In3Au2RhMg3 (space group P-62m, no. 189) by r²SCAN → wavelength (dip in reflectance) 500 nm, reflectance (dip in reflectance) 53 %
Bi4AuRh (space group C2/c, no. 15) by r2SCAN+rVV10 → wavelength (dip in reflectance) 500 nm, reflectance (dip in reflectance) 55 %